First-principles data

We ran DFT (PBEsol) on Lu3SeP2 [Immm] and found that its elastic-constant Debye temperature TD is 329.4 K.

We ran r2SCAN+D4 on SiC2N4 [Pn-3m] (at 3 GPa) and found that its V/N is 20.3 Å³/atom.